Calculations on Be$_{5}$O$_{6}$Zn in P31m with GGA-PBE yield a mean electronic relative permittivity of 3.332, a long-wavelength refractive index (mean over directions) of 1.825 and a birefringence (extraordinary less ordinary index) of 0.022.

With GGA-PBEsol, we obtain for GaInO$_{4}$Zn in Imma a mean electronic relative permittivity of 4.521 and a long-wavelength refractive index (mean over directions) of 2.126. Experimentally, GaInO4Zn (phase not stated) has an electronic permittivity of 3.6.

Calculations on CdSn2Cl6 in P-31m with GGA-PBEsol (remark: doubtful) yield a mean electronic relative permittivity of 4.907 and a long-wavelength refractive index (mean over directions) of 2.215.

With GGA-PBE, we obtain for CLiNO in Cm a mean electronic relative permittivity of 2.484 and a long-wavelength refractive index (mean over directions) of 1.576.

Calculations on ordered BeSe$_{0.75}$S$_{0.25}$ in P$\bar{4}$3m with GGA-PBE yield a mean electronic relative permittivity of 5.835, a long-wavelength refractive index (mean over directions) of 2.416 and a birefringence (extraordinary less ordinary index) of 0.000.

Calculations on AlGaInP$_{3}$ in P3m1 with GGA-PBE (remark: doubtful) yield a mean electronic relative permittivity of 10.02.

With GGA-PBE, we obtain for F$_{4}$LiSc in C2/m a mean electronic relative permittivity of 2.492 and a long-wavelength refractive index (mean over directions) of 1.579.

Calculations on Li3Bi in Immm with GGA-PBEsol (remark: doubtful) yield a mean electronic relative permittivity of 12.62 and a long-wavelength refractive index (mean over directions) of 3.552.